GeSi6C6Sn [Cm], neutral Li interstitial, 42-atom cell, from the pure elements by r2SCAN+SOC (remark: doubtful: it includes the strain energy of another functional's geometry) → defect formation energy 1.4 eV
triclinic Sr2SbSnAs [P-1], neutral Sr antisite on the Sb site (Sr_Sb), vs. pure elements, 30 atoms/cell by BEEF-vdW (remark: doubtful: it includes the strain energy of another functional's geometry) → defect formation energy 1.1 eV
Ca2InBi5 [I4/mmm], neutral In interstitial, 32-atom cell, from the pure elements by r2SCAN meta-GGA → defect formation energy 1.3 eV
orthorhombic ordered Cd0.75Zn0.25S0.25Se0.75 [Amm2], neutral Cd monovacancy (V_Cd) (next to 1 S and 3 Se), vs. pure elements, 32 atoms/cell by r2SCAN meta-GGA → defect formation energy 4.0 eV
tetragonal Ca4RhPd3 [P4/mmm], neutral Pd antisite on the Rh site (Pd_Rh), vs. pure elements, 32 atoms/cell by OFR2 (remark: doubtful: it includes the strain energy of another functional's geometry) → defect formation energy -0.8 eV
tetragonal Ca2TiRh4As3 [P-4m2], neutral Rh self-interstitial (Rh_i), vs. pure elements, 30 atoms/cell by r2SCAN meta-GGA → defect formation energy 1.4 eV
orthorhombic Pd3Cu5 [Cmmm], neutral Cu monovacancy (V_Cu) (site 2 of 3), Cu-rich limit, 32-atom supercell by HSE06 hybrid DFT (remark: doubtful: it includes the strain energy of another functional's geometry) → defect formation energy 1.3 eV
trigonal LaIrSbO6 [P312], neutral O monovacancy (V_O), vs. pure elements, 27 atoms/cell by r2SCAN meta-GGA → defect formation energy 3.3 eV
monoclinic Hf5Ti2C7 [C2/m], neutral Hf monovacancy (V_Hf) (site 1 of 3), vs. pure elements, 42 atoms/cell by HSE06 hybrid DFT (remark: doubtful: it includes the strain energy of another functional's geometry) → defect formation energy 10.7 eV
orthorhombic HfSn2SiO8 [Immm], neutral O monovacancy (V_O) (next to 1 Si), vs. pure elements, 24 atoms/cell by r2SCAN+D3(BJ)-ATM → defect formation energy 4.3 eV
triclinic ordered Hf0.5Ti0.5NiSi4 [P1], neutral Si monovacancy (V_Si) (site 7 of 8), vs. pure elements, 36 atoms/cell by DFT (PBEsol) → defect formation energy 1.7 eV
rhombohedral Al2B2P3Sb [R3m], neutral P monovacancy (V_P) (site 3 of 3), vs. pure elements, 32 atoms/cell by SCAN (remark: doubtful: it includes the strain energy of another functional's geometry) → defect formation energy 2.7 eV
tetragonal Ba2LaTi2O7 [I4/mmm], neutral interstitial H atom (H_i), vs. pure elements, 24 atoms/cell by HSE06 hybrid DFT (remark: doubtful: it includes the strain energy of another functional's geometry) → defect formation energy -0.5 eV
trigonal Nb3MoCo8 [P3m1], neutral interstitial N atom (N_i), vs. pure elements, 36 atoms/cell by MACE-MPA-0 (machine-learned potential) → defect formation energy 0.2 eV
rhombohedral Hf2Ti2VN5 [R-3m], neutral Ti monovacancy (v_Ti), vs. pure elements, 40 atoms/cell by PET-OMAD-S (machine-learned potential) → defect formation energy 3.2 eV
TiCu2Al [P63/mmc], neutral Cu vacancy, 32-atom cell, from the pure elements by PET-OMAD-S (machine-learned potential) → defect formation energy 1.4 eV